DFT results

At the r²SCAN+rVV10 level, Sr2InSb2F (P42/mcm) shows a volumetric mass density of 5.17 g/cm^3, an energy above the lowest-energy combination of other phases of 120 meV/atom and an E_coh of 3.79 eV per atom.